DFT results

compound; space group; theory; remark; mixing energy relative to Mn2Al and Re2Al in the I4/mmm structure [meV/atom]
Mn3ReAl2; Amm2; DFT (LDA); doubtful: it includes the strain energy of another functional's geometry; 23.16
AlReMn; I4mm, No. 107; MACE-MPA-0 (machine-learned potential); -; 7.25